Computed values

Calculations on an In atom (with a share of the trapped electrons; neighbours O at 2.15, 2.15, 2.22, 2.23 and 2.50 Å; nearest metal In at 2.98 Å; 2.0 Å from the defect) at an O vacancy holding one H (charge -1; as H on metal; the missing O was bonded to 2 Ga and 1 Zn; nearest metals In at 2.0 Å, In at 2.1 Å, In at 2.4 Å, Ga at 2.8 Å and Ga at 3.5 Å) in glassy InGaZnO4 with r²SCAN (remark: not checked against measurements; a learned potential made the glass; it may ionize in a larger cell; metals trap two of the electrons, and in HSE06 such forms are almost never as stable as charge +1; without the cell's charged background, about 0.2 eV higher per unit of positive charge; with the core hole its sign may differ) yield an In 1s BE shift (initial state only) vs. mean In BE of the defect-free film of 0.14 eV and a defect-induced initial-state shift in the In 1s binding energy of the same atom of 0.12 eV. Calculations on the initial uptake of tetrakis(dimethylamido)hafnium after the inhibitor 3-hexyne (100 Pa; a layer with a one-molecule gap in each cell wherever it stays) on bare C54-TiSi2(001) vs. a-HfO2 (6.7 OH/nm²) (gas-phase precursor at a pressure of 10 Pa) with transition-state theory on optB88-vdW//r²SCAN+rVV10 (no better than guessing on published processes) (remark: r2SCAN+rVV10 missed its lab check on sticking probabilities; first steps on ideal surfaces, not a film's selectivity; one patch of a glass that a learned potential made; the limits are for a further step that takes 1 s or no time; the slab has a lower form; this approach missed its lab check on selectivity; uptake on TiSi2(001) is rough) yield a lower limit of lg(r_TiSi2(001)/r_HfO2) at 150 °C of -3.4 and an upper bound on log10(r_TiSi2(001)/r_HfO2) at 150 °C of 0.0. With rev-vdW-DF2//r²SCAN+rVV10, we obtain for the reaction [C5H7O2]* + Hf(MeCp)2Me(OMe) → Me* + [C5H7O2]Hf(MeCp)2(OMe)* (Hf(MeCp)2Me(OMe) = methoxo(methyl)bis(methylcyclopentadienyl)hafnium) at a full inhibitor layer of acetylacetone (enol) (bound by Hacac + OH* → C5H7O2* + H2O; 3.3 per nm²) on amorphous HfO2 with 6.7 OH per nm² (1.19 nm² cell) (remark: not checked against measurements; an unconfirmed saddle; one patch of a glass that a learned potential made) an energy of the transition state with respect to the separated reactants of 1.48 eV and a reaction barrier from the adsorbed state of 2.15 eV. With B2GP-PLYP-D3(BJ)//ωB97X-D3(BJ), we obtain for the gas-phase ion-pair formation e⁻ + SnMe2(iPr) → SnMe(iPr)⁺ + CH3⁻ + e⁻ (remark: not checked against measurements) a thermochemical threshold at 0 K of 8.97 eV. Calculations on TiO2 in the rutile structure with Al on 1 of the Ti sites and H on 1 of the interstitial sites in 8 formula units ((101) film with in-plane lattice fixed to MoO2, most favorable arrangement found, P1 symmetry, in the ideal rutile frame, one domain, fixed-cell response at 0 K) with GGA-PBEsol (remark: the same calculation in r2SCAN+rVV10 missed its lab check; for one orientation of the dopants; the cell is polar, so this may be a frozen ferroelectric's response; undoped rutile TiO2 comes out much too soft) yield a lowest principal static dielectric constant of 33.9, an intermediate principal static dielectric constant of 72.5 and a highest principal value of the static permittivity tensor of 117. With DD-r²SCAN, we obtain for an iridium dopant on an aluminum site (Ir(Al)) in wurtzite AlN (energetically preferred configuration in each charge state) (remark: not checked against measurements) a double donor level (+2/+1) above E_v of 1.97 eV, a d(E_T − E_V)/dp, +2/+1 level of -1 meV/GPa and a rate of change with pressure of E_C − E_T for the (+2/+1) level of 45 meV/GPa. Calculations on an O atom (in a molecule with no bond to the surface; bonded to C; accepting 2 H bonds from O) of intact adsorbed MeCHO on non-crystalline SiO2 carrying 4.1 OH per nm² of surface (at a coverage of 0.69/nm²) with PBEsol ΔSCF on r²SCAN+rVV10 geometries (remark: not checked against measurements; one small patch, and a learned potential made the glass; the surface is metastable, as it has a lower form; at best metastable, as a reacted form is lower; less sure, as electrons probably drifted into a level that the hole pulls down) yield a core-level O 1s binding-energy shift (relative to O bonded to C in gaseous MeCHO) of 0.53 eV. With RPBE//rev-vdW-DF2, we obtain for NH2NH(ads) → NHNH(ads) + H(ads) on Ir(111) at a F precoverage of 13.6 nm⁻² (1.03 nm² surface supercell) (remark: not checked against measurements) a ΔE_rxn (species adsorbed separately) of 0.54 eV. With r²SCAN ΔSCF on r²SCAN+rVV10 geometries, we obtain for a surface O atom (bonded to Ge, and to B of the adsorbate; level with the adsorbate-free surface's top heavy atom) beside the adsorbed product of the step O-H* + BCl3 → O-BCl2* + HCl on (2×1)-reconstructed Ge(100) surface with one Ge–OH and one Ge–H per dimer, all Ge–OH on the same side of the row (at a coverage of 0.78/nm²) (remark: its lab check passed, but had no case like this; the product may have lower forms) an O 1s core ionization energy (relative to the vacuum level of the surface with no adsorbate, calibrated using one experimental peak) of 536.39 eV. Calculations on host O atom near the interface of a-Al2O3 on a-In3GaZn2O8 (3.2 Å into the amorphous Al2O3 from interface 1, total charge +1, reaction: O-H → H on another O, sought towards the channel's middle) with HSE (remark: one path at one site in one model; an end point may not be fully relaxed; not checked against measurements) yield a forward reaction barrier of 0.37 eV, an activation energy of the reverse reaction of 0.13 eV and a reaction energy ΔE_r (E_FS − E_IS) of 0.24 eV. With harmonic transition-state theory on rev-vdW-DF2, we obtain for the reaction N2H4* → 2 NH2* on Ru(0001) precovered with 1.9 (Cp) per nm² (1.59 nm² cell) (remark: this method missed its lab check on clean surfaces' barriers) a log10 of the rate constant of the forward reaction in s⁻¹ at 200 °C of 10.2, a log10 of the rate constant of the forward reaction in s⁻¹ at 300 °C of 10.7, a log10 of the rate constant of the forward reaction in s⁻¹ at 400 °C of 11.1 and a log10 of the site-normalized backward rate constant in s⁻¹ at unit coverages, 300 °C of -6.5. Calculations on the gas-phase unimolecular decomposition of the GaCl2(OH2) cation to GaCl(OH2) + Cl⁺ with ωB97M-V//ωB97X-D3(BJ) (remark: not checked against measurements) yield a D(0 K) of 8.28 eV.